Simulation summary

crystal & space group & theory & remark & result & experiment \\
\hline
CsCl-type CsBr & Pm-3m & DFT-r2SCAN & - & highest zone-centre mode frequency (LO/TO splitting included) 109 cm⁻¹; Γ-point LO phonon wavenumber 109 cm⁻¹ & zone-centre LO phonon 113 cm⁻¹ (CsCl type) \\
Ta$_4$AlC$_3$ MAX phase & - & rev-vdW-DF2 & the same as without the splitting, since it is a metal in rev-vdW-DF2 & highest zone-centre mode frequency (LO/TO splitting included) 713 cm⁻¹ & - \\
Ti$_2$InC MAX phase & - & MS2 & the same as without the splitting, since it is a metal in MS2 & highest zone-centre mode frequency (LO/TO splitting included) 647 cm⁻¹ & - \\
SrBi2Nb2O9 & Cmc21 & PBEsol, harmonic, on the crystal relaxed again in that & - & highest zone-centre mode frequency (LO/TO splitting included) 870 cm⁻¹ & - \\
chromium(III) oxide & No. 167 & DFT-PBEsol & - & highest zone-centre mode frequency (LO/TO splitting included) 667 cm⁻¹ & - \\
delafossite cuprous ferrite & - & r2SCAN+D4 & with HSE06's ε∞ & highest zone-centre mode frequency (LO/TO splitting included) 713 cm⁻¹ & - \\
ferroelectric sodium nitrite & - & HSE06+D3 & - & highest zone-centre mode frequency (LO/TO splitting included) 1486 cm⁻¹ & - \\
wolframite-type magnesium tungstate & No. 13 & r2SCAN+D4 & - & highest zone-centre mode frequency (LO/TO splitting included) 928 cm⁻¹ & - \\
diamond-cubic Ge & Fd-3m & vdW-DF2 & the same as without the splitting, since it has no polar mode & highest zone-centre mode frequency (LO/TO splitting included) 239 cm⁻¹ & zone-centre LO phonon 299 cm⁻¹ (diamond, 298 K, bulk reference value, Raman) \\
chalcopyrite silver thiogallate & No. 122 & r2SCAN, harmonic & - & highest zone-centre mode frequency (LO/TO splitting included) 390 cm⁻¹ & - \\
rock-salt silver(I) fluoride & - & r2SCAN+rVV10 & the same as without the splitting, since it is a metal in r²SCAN+rVV10 & highest zone-centre mode frequency (LO/TO splitting included) 206 cm⁻¹ & zone-centre LO phonon 9.6 THz, or 320 cm⁻¹ (NaCl structure) \\
cubic BaZrO3 & Pm-3m & r2SCAN, harmonic & - & highest zone-centre mode frequency (LO/TO splitting included) 691 cm⁻¹ & - \\
LiV3O8 & P21/m & revPBE+D3 & - & highest zone-centre mode frequency (LO/TO splitting included) 1038 cm⁻¹ & - \\
rock-salt niobium monocarbide & No. 225 & LAK & the same as without the splitting, since it is a metal in LAK & highest zone-centre mode frequency (LO/TO splitting included) 502 cm⁻¹ & - \\
orthorhombic YFeO3 & Pnma & BLYP & - & highest zone-centre mode frequency (LO/TO splitting included) 530 cm⁻¹ & - \\
diamond cubic silicon & - & MS2 & the same as without the splitting, since it has no polar mode & highest zone-centre mode frequency (LO/TO splitting included) 536 cm⁻¹ & zone-centre LO phonon 15.5 THz (degenerate LO and TO at zone centre) \\
covellite copper monosulfide & No. 194 & r2SCAN0 & the same as without the splitting, since it is a metal in r²SCAN0 & highest zone-centre mode frequency (LO/TO splitting included) 525 cm⁻¹ & - \\
alpha-CsCl & Pm-3m & DFT-HSE06 & - & highest zone-centre mode frequency (LO/TO splitting included) 149 cm⁻¹; Γ-point LO phonon wavenumber 149 cm⁻¹ & zone-centre LO phonon 165 cm⁻¹ (CsCl type, infrared reflectivity oscillator fit) \\
alpha-tin & No. 227 & RPBE & the same as without the splitting, since it has no polar mode & highest zone-centre mode frequency (LO/TO splitting included) 167 cm⁻¹ & zone-centre LO phonon 6 THz, or 200 cm⁻¹ (α (diamond type)) \\
Cs2AgBiBr6 & Fm-3m & PBEsol, harmonic, on the crystal relaxed again in that & - & highest zone-centre mode frequency (LO/TO splitting included) 176 cm⁻¹ & - \\
rock-salt calcium sulfide & - & r2SCANh & - & highest zone-centre mode frequency (LO/TO splitting included) 354 cm⁻¹; Γ-point LO phonon wavenumber 354 cm⁻¹ & zone-centre LO phonon 342 cm⁻¹ \\
scheelite-type barium tungstate & - & HSE06+D3 & - & highest zone-centre mode frequency (LO/TO splitting included) 967 cm⁻¹ & - \\
gamma-copper(I) chloride & - & HSE06+D3 & - & highest zone-centre mode frequency (LO/TO splitting included) 215 cm⁻¹; Γ-point LO phonon wavenumber 215 cm⁻¹ & zone-centre LO phonon 26 meV, or 210 cm⁻¹ (bulk value) \\
bunsenite (nickel(II) oxide) & - & PBE+U & - & highest zone-centre mode frequency (LO/TO splitting included) 550 cm⁻¹; Γ-point LO phonon wavenumber 550 cm⁻¹ & zone-centre LO phonon 580 cm⁻¹ (298 K, green NiO, infrared) \\